Crystal; Space group; Case; Method; Remark; Result
Zr2Nb2C3; C2/m; -; SCAN; -; DOS near EF (about ±0.4 eV) 0.301 states/eV per atom
Sr2SbSnAs; P-1; neutral Sn vacancy, 30-atom cell, from the pure elements; optB88-vdW; doubtful: it includes the strain energy of another functional's geometry; ΔEf 1.3 eV
rhombohedral Tl₁₃Na₃K₈; R3̄m, no. 166; neutral thallium vacancy (V_Tl) (next to 5 K, 1 Na and 6 Tl), 24 atoms per supercell; PBEsol; doubtful: the average over energy may be far from the value at the Fermi level itself, and can even change the other way; DOS near EF (about ±0.4 eV) 0.421 states/eV per atom
monoclinic MoMg₃N₄(110) surface; C2/m, no. 12; 11.2 Å thin film; LDA; -; calculated energy gap 1.7 eV
YCu3P2; P-3m1; (11-20) surface, 5.9 Å film; PBEsol; -; WF 4.3 eV
rhombohedral TaAlBa₂O₆; R3̄m, no. 166; substitutional titanium impurity at the aluminum site (Ti_Al) (site 1 of 2), 1-in-4 replacement; r²SCAN; -; "calculated largest spacing between adjacent energy levels near the Fermi level 2.586 eV; calculated highest occupied to lowest unoccupied eigenvalue gap 0.000 eV"
hexagonal AlGa₂Sb₃; P6₃mc, no. 186; neutral antimony vacancy (V_Sb) (next to 3 Al and 1 Ga), pure-element reservoirs, 36-atom supercell; r²SCAN; -; ΔEf 3.8 eV
tetragonal HgCd₄Se₅(100) surface; I4̄m2, no. 119; 8.6 Å thin film; r2SCAN+D3(BJ); -; electron affinity 4.4 eV
La2Ni3Ge; P-6m2; (11-20) surface, 4.1 Å film; HISS; doubtful: it includes the strain energy of another functional's geometry; surface energy γ 1.3 J/m2
tetragonal Ag₂Pd₅Nb; I4/mmm, no. 139; -; PBEsol; doubtful: it relaxed to a cell whose proportions differ from the given one's by over 8%; DOS near EF (about ±0.4 eV) 0.485 states/eV per atom
Y2Rh5As2; P4/mmm; Ni substituting for Rh (14-fold site), 1 in 20; PBEsol; -; DOS near EF (about ±0.4 eV) 0.530 states/eV per atom
Ba2CaCu2ZnO6; P4/mmm; (101) surface, 3.7 Å film; HSE06; -; WF 3.7 eV
hexagonal GaAuCr₄C₂; P6̄m2, no. 187; neutral carbon vacancy (V_C), 32 atoms per supercell; HISS; -; DOS near EF (about ±0.4 eV) 0.361 states/eV per atom
rhombohedral Pd₆La₂B(0001) surface; R3̄m, no. 166; 5.1 Å thin film; PBEsol; -; surface energy γ 1.0 J/m2
tetragonal Ga₂SiS; I4̄2d, no. 122; substitutional germanium impurity at the gallium site (Ge_Ga), 1-in-20 replacement; r²SCAN; -; "lattice parameter a 5.535 angstrom; unit-cell parameter c 11.28 angstrom; doped-site bond distance d_avg, averaged over the 4 nearest neighbours 2.490 angstrom; ΔV_atom/V_atom 0.328 %"
trigonal NiCo₄Fe(112̄0) surface; P3m1, no. 156; 7.4 Å thin film; r²SCAN; doubtful: the cells may differ in a second way, such as a distortion that only some of them made, so their differences needn't come from the stated change; degree of spin polarisation around EF -65.39 %
RaPtCl6; R-3m; -; HSE06; -; heat of formation -1.3 eV atom⁻¹
IrRu3Cu2; P-3m1; -; LDA; -; DOS near EF (about ±0.4 eV) 0.927 states/eV per atom
orthorhombic VTiO₄(110) surface; Pmma, no. 51; 6.6 Å thin film; MACE-MPA-0 (machine-learned potential); -; surface energy γ 1.0 J/m2
HgI2; -; Al substituting for Hg in a sheet, 1 in 8; r²SCAN; -; "lattice parameter a 8.892 angstrom; height difference Δz between the highest and lowest atoms 7.369 angstrom; doped-site bond distance d_avg, averaged over the 4 nearest neighbours 2.557 angstrom; relative change in area per atom -1.046 %"
tetragonal AlNi₇(100) surface; I4/mmm, no. 139; 8.7 Å thin film; GAM; -; "DOS near EF (about ±0.2 eV) 1.522 states/eV per atom; degree of spin polarisation around EF -76.61 %; largest atomic spin magnetic moment 0.737 Bohr magnetons"
Y2Zn8InGa; Immm; -; rMS-RPBEl; -; calculated energy gap 0.0 eV
tetragonal Al₂InTi₃(101) surface; P4/mmm, no. 123; 8.4 Å thin film; HSE06; doubtful: it includes the strain energy of another functional's geometry; surface energy γ 1.9 J/m2
hexagonal CuF₃; P6₃22, no. 182; neutral oxygen interstitial (Oᵢ), 24 atoms per supercell; r²SCAN; doubtful: the cells may be in different spin or electronic states, so their differences needn't come from the stated change; net μ_spin per cell 0.000 Bohr magnetons